## clean Si(100) surface with the p(2×2) buckled-dimer reconstruction, one impact of a neutral 50 eV Ar atom, incident at 30° from the normal, on a line that passes 0.69 Å from Si at the top and 1.27 Å from Si 1.4 Å below the top, slab at 0 K
PBEsol on r²SCAN geometries results
remark: not checked against measurements; not converged with the k-mesh; one trajectory, not a mean
lasting energy change (of the relaxed slab and whatever left it, at rest, over the untouched slab and the free projectile): 7.37 eV

## restructured amorphous Si3N4 with fluorine and NH, one impact of a neutral 25 eV He atom, normal incidence, aimed 0.1 Å from the highest Si atom, on a line passing 0.69 Å from an F 0.6 Å above the top and 0.10 Å from an Si 0.8 Å below the top, slab at 0 K
PBEsol on r²SCAN geometries results
remark: not checked against measurements; one trajectory, not a mean; a learned potential made the glass
lasting energy change (of the relaxed slab and whatever left it, at rest, over the untouched slab and the free projectile): 2.41 eV

## hydroxylated monoclinic HfO2(-111) with 2.3 singly coordinated and 2.3 bridging OH per nm², after OH-for-Cl exchange at 4.6 per nm², one impact of a neutral 25 eV Ar atom, incident along the surface normal, on a trajectory passing 0.71 Å from the Cl atom 1.5 Å above the top and 0.86 Å from the Hf atom 0.8 Å below the top, substrate at 0 K
RPBE on r²SCAN geometries results
remark: not checked against measurements; an atom too slow to escape was removed all the same; one trajectory, not a mean
lasting energy change (of the relaxed slab and whatever left it, at rest, over the untouched slab and the free projectile): 4.73 eV